Calculated properties

## SrBi6O4(PO4)4 (P-1), free holes
r2SCAN + spin-orbit coupling results
remark: The holes are so heavy that they may hop rather than move in bands, which the calculation assumes
thermoelectric power (TEP) at 600 K with doping of 1e+18 per cubic centimetre: 779 μV/K
thermoelectric power (TEP) at 600 K with doping of 1e+19 per cubic centimetre: 581 μV/K
thermoelectric power (TEP) at 600 K with doping of 1e+20 per cubic centimetre: 382 μV/K
thermoelectric power (TEP) at 600 K with doping of 1e+21 per cubic centimetre: 184 μV/K

## Ba2Y2Mn4O11 (Cmmm)
r2SCAN+U results
remark: has imaginary modes; without LO-TO splitting
highest-frequency Γ mode without LO–TO splitting: 734 cm⁻¹